Calculated properties

MgCdZn2Se4 [I-42m]
functional: BEEF-vdW
mean electron mass: 0.12 electron masses

MgB4 [Pnma], under biaxial strain of +2.4% in the (001) plane
functional: DFT-r2SCAN
mean electron mass: 0.44 electron masses

Cu2Al2SSe3 [P1]
functional: DFT-PBEsol
mean electron mass: 0.14 electron masses

rhombohedral Al4C3 [R-3m]
functional: rMGGAC
mean electron mass: 0.36 electron masses

LiCdInSe3 [Cm], under biaxial strain of +1% in the (010) plane
functional: PBEsol+D3(BJ)
mean electron mass: 0.14 electron masses

NbVO5 [Cc]
functional: DFT-r2SCAN
remark: doubtful
mean electron mass: 1.98 electron masses

Mg3Zn3S4Se2 [P3m1], +2% uniaxial strain along [1-100]
functional: DFT-r2SCAN
mean electron mass: 0.21 electron masses

wurtzite ZnTe, under biaxial strain of -1.6% in the (10-10) plane
functional: DFT-r2SCAN
mean electron mass: 0.20 electron masses
measured: unstrained ZnTe (phase not stated): electron mass = 0.122 m_e (3.5 K, cyclotron resonance)